[ωB97X-D3(BJ)] gaseous SnCl4(SMe2)⁻, doublet, anion of: tetrachloro(dimethyl sulfide)tin: widest Cl–Sn–S angle = 180 degrees
[ωB97X-D3(BJ)] gaseous SnCl3(SMe)⁻, doublet, anion of: trichloro(methanethiolato)tin: widest Cl–Sn–S angle = 101 degrees